DFT results

According to r²SCAN, F_i-Hf_Si in alpha-quartz silica (net magnetization 0 μB (q = +1), 1 μB (q = 0), metastable geometry for q = +1) (remark: the same atoms are lower as another defect; one vibration describes it poorly; one charge would lose its carrier to a band; from an extrapolated curve; such values missed their lab check) has a Huang Rhys factor (charge +1, from the geometry of charge 0) of 24.
According to DD-r2SCAN, La on Hf's site next to interstitial Cu in monoclinic HfO2 in P21/c (net spin 1 μB at charge +1 and 0 μB at charge 0) (remark: one vibration describes it poorly; such values missed their lab check) has a Huang Rhys factor (charge +1, from the geometry of charge 0) of 72, an effective phonon energy (charge +1, along the +1/0 configuration coordinate) of 23 meV, a Huang Rhys factor (charge 0, from the geometry of charge +1) of 69, an effective phonon energy (charge 0, along the +1/0 configuration coordinate) of 18 meV and an emission width at 0 K (electron capture at charge +1) of 0.44 eV.